Co3Ni2 in R-3m / r2SCAN, with a core hole / mean Ni 2p3/2 BE (with core hole): 852.29 eV / maximum Ni 2p3/2 BE difference between sites: 0.00 eV